At the Boltzmann equation in PET-MAD, on a structure that the potential relaxed and DFT didn't level, cubic Hf₄BN₃ (Pm3̄m, cubic) (temperature: 300) shows a mean width of the phonons, as a share of their frequency, at 300 K by the Boltzmann equation in a learned potential of 0.28 %, a share of the lattice thermal conductivity that is tunnelling between modes at 300 K by the Boltzmann equation in a learned potential of 1.25 %, a share of the heat-carrying phonons' scattering that is by four-phonon collisions at 300 K by the Boltzmann equation in a learned potential of 37.3 % and a free path beyond which half of the heat is carried at 300 K by the Boltzmann equation in a learned potential of 68.3 nm. According to Boltzmann equation in PET-MAD, on a structure that the potential relaxed and DFT didn't, orthorhombic V₅GaC₂ (Immm, orthorhombic) (temperature: 300) has a mean width of the phonons, as a share of their frequency, at 300 K by the Boltzmann equation in a learned potential of 0.37 %, a share of the lattice thermal conductivity that is tunnelling between modes at 300 K by the Boltzmann equation in a learned potential of 0.48 %, a share of the heat-carrying phonons' scattering that is by four-phonon collisions at 300 K by the Boltzmann equation in a learned potential of 5.6 % and a free path beyond which half of the heat is carried at 300 K by the Boltzmann equation in a learned potential of 43.3 nm. At the Boltzmann equation in PET-MAD, on a structure that the potential relaxed and DFT didn't level, tetragonal Ag₂HgGeTe₄ (I4̄, tetragonal) (temperature: 300) shows a mean width of the phonons, as a share of their frequency, at 300 K by the Boltzmann equation in a learned potential of 8.24 %. According to Boltzmann equation in PET-MAD, on a structure that the potential relaxed and DFT didn't, K2Ag2SnSe4 (P2/c) (temperature: 300) has a mean width of the phonons, as a share of their frequency, at 300 K by the Boltzmann equation in a learned potential of 12.70 %.